Simulation summary

Crystal & Symmetry & Case & Method & Remark & Result \\
\hline
RuCl4* + Al* -> RuCl3* + AlCl* step on the Al-terminated RuAl(100) slab & - & - & harmonic transition-state theory on optB88-vdW//rev-vdW-DF2 & the same calculation in rev-vdW-DF2 missed its lab check on barriers; a bond is so stretched that an adsorbate may be little more than its pieces; the saddle is only one stage's, and another may be higher; DFT didn't follow the whole path & log₁₀(k_−1/s⁻¹), reverse step, per site with θ = 1 for each reacting adsorbate, T = 300 °C 6.4 \\
O vacancy in a-Ga2O3 & - & 180-atom cell, configuration 6 & HISS + transition-state theory with r²SCAN prefactors & a learned potential made the glass; not checked against measurements; corrected for the glass's own relaxation & log10(D [cm²/s]) (q = +2, T = 100 °C) -28.5; log10(D [cm²/s]) (q = +2, T = 200 °C) -22.6; log10(D [cm²/s]) (q = +2, T = 300 °C) -18.8; log10(D [cm²/s]) (q = +2, T = 400 °C) -16.2 \\
gas-phase dissociative electron attachment e⁻ + InCl(NMe2)2 → InCl(NMe2)⁻ + NMe2 & - & - & r²SCAN-D4//ωB97X-D3(BJ) & not checked against measurements & reaction threshold energy from thermochemistry at 0 K -0.57 eV \\
the gas-phase dissociative ionization e⁻ + InMe2(OtBu) → InMe(OtBu) + CH3⁺ + 2 e⁻ & - & - & B2GP-PLYP-D3(BJ)//ωB97X-D3(BJ) & not checked against measurements & reaction threshold energy from thermochemistry at 0 K 12.31 eV \\
bare Cu(111) & - & reaction Ru(EtCp)2 → C14H17Ru* + H* (by C-H scission; Ru(EtCp)2 = bis(ethylcyclopentadienyl)ruthenium) at a full inhibitor layer of butylamine (bound by BuNH2 → C4H10N* + ½ H2; 6.1 per nm²), 1.48 nm² cell & optB88-vdW//r²SCAN+rVV10 & not checked against measurements; a surface atom is drawn up, over an unknown barrier; an inhibitor lifts off the surface, over an unknown barrier; from a constrained structure, not a true saddle; includes a rearrangement of the surface & ETS relative to the separated reactants 2.37 eV; activation barrier from the adsorbed state 2.92 eV; ΔETS, inhibited minus uninhibited surface, each at its best site 2.20 eV \\
gas-phase reaction Hf(MeCp)2(CH3)2 + cyclo[CH2SiH2CH2SiH2] → Hf(CH2SiH2CH2SiH2CH3)(MeCp)2(CH3) & - & second reactant: a molecular model of a carbosilane ring of two Si; surface modeled: a low-k organosilicate & r²SCAN-D4//ωB97X-D3(BJ) & not checked against measurements & heat of reaction ΔH at 298 K -105.8 kJ/mol \\
tungsten & - & Sn_W-V_W, in the most stable geometry along its diffusion pathway & DFT-r2SCAN & the same calculation in PBEsol missed its lab check & relaxation volume ΔV_rel -2.2 Å3 \\
β-silicon nitride & - & Al_Si-V_N, charge +2, on the N site with 3 Si at 1.73 Å, atom: N with 2 Si at 1.72 Å and 1 Al at 1.76 Å, 1.8 Å from the defect & r²SCAN ΔSCF & such values missed their lab check & N 1s core-level shift relative to the same site in the perfect crystal 0.51 eV; N 1s core-level binding energy shift relative to the average over N sites in the perfect crystal 0.61 eV; initial-state contribution to the N 1s core-level shift relative to the same site in the perfect crystal 0.54 eV; core-hole screening component of the nitrogen 1s XPS chemical shift vs. the same crystallographic site in the defect-free crystal -0.03 eV \\
the aqueous half-reaction [Ge(OH)4] + 2 H⁺ + 2 e⁻ ⇌ [Ge(OH)2(H2O)] + H2O & - & - & DLPNO-CCSD(T)/CBS//B3LYP-D4 plus ωB97M-V/SMD solvation with no outer waters & the same calculation in ωB97M-V/SMD missed its lab check; the method's mean absolute error on like measurements is 0.29 V & standard electrode potential vs SHE -0.27 V \\
gaseous Nb(NtBu)F2⁺ & - & singlet, cation of: (tert-butylimido)difluoroniobium & ωB97X-D3(BJ) & - & Hirshfeld atomic charge of Nb 1.30 e; Hirshfeld (stockholder) charge of the t-BuN moiety 0.09 e; Hirshfeld net atomic charge on each fluorine -0.20 e \\
anatase TiO2 co-doped with 1 Mg and 1 W on Ti sites per 8 formula units & - & lowest-energy config. found, stress = 0, SG P-42m, ideal anatase axes, a ≤ b & DFT (LDA) & the same calculation in r2SCAN+rVV10 missed its lab check & polar soft-mode frequency ωSM along a 219 1/cm; frequency of the b-polarised soft phonon 219 1/cm; c-axis soft-mode frequency 355 1/cm; relative contribution of the soft mode to the lattice dielectric constant along a 0.19; fraction of the b-axis ionic permittivity due to the soft mode 0.19; soft-mode fraction of the ionic dielectric constant along c 0.63 \\
ZnO & P63mc & Mg on Zn's site at the I1 stacking fault on (0001), charge 0 & DFT-r2SCAN & - & Q_Bader(Mg), site nearest the fault plane 1.74 e; nearest-neighbor distance of Mg on the site nearest the fault plane 1.962 Å; QTAIM charge of Mg at a site remote from the fault 1.74 e; distance between Mg and its closest neighboring atom, far from the fault 1.962 Å; relaxation volume far from the fault 0.0 Å3 \\
SiBCN (amorphous, 8 at% H, model formula Si28B24N54C8H10) & - & reaction Si-N + H2 → Si-H + H-N of one molecule with one Si-N bond, one scissile bond of 1.97 Å picked for a low-energy TS, attacked Si centre bearing 4 N, departing N bearing 1 B and 3 Si at 82°, 106° and 126° to the scissile bond & r²SCAN+rVV10 & the glass is a bond-switching model; this glass's gap and easiest reactions may be those of defects & ΔZPE of the pre-reaction complex (vs. free molecule + bare glass) 0.05 eV; ΔE_ZPE at the TS (vs. free gas + empty glass) 0.14 eV; ΔE_ZPE for the reaction (starting from the free gas and the empty glass) 0.32 eV \\
initially bare CoSi2(111), ending in a Si-Co-Si trilayer, after adsorbing 24.6 F per nm² & - & 1.10 nm² surface cell & r²SCAN+rVV10 & a rebuilt layer, which a real surface needn't reach & ⟨q_Bader⟩, added F, CN_Si = 1 -0.86 e; mean F-Si bond length for added F bonded to 1 Si 1.588 Å \\
gas-phase dissociative electron attachment e⁻ + GaMeCl → GaCl + CH3⁻ & - & - & PBE0-D3(BJ)//ωB97X-D3(BJ) & not checked against measurements & reaction threshold energy from thermochemistry at 0 K 0.97 eV \\
clean Si0.5Ge0.5(100)-p(2×2) with buckled dimers & - & reaction SiH4 → SiH3* + H*, supercell area 1.22 nm², p_gas = 10 Pa & transition-state theory on HSE06-D3(BJ)//r²SCAN+rVV10 & r2SCAN+rVV10 missed its lab check on sticking probabilities; a lower path may exist; one random arrangement of the alloy & log10 of net reaction events per site per second at 150 °C, disregarding competing reactions 2.1; log10 of net reaction events per site per second at 250 °C, disregarding competing reactions 2.0; log10 of net reaction events per site per second at 350 °C, disregarding competing reactions 2.0; log10 of net reaction events per site per second at 450 °C, disregarding competing reactions 1.9 \\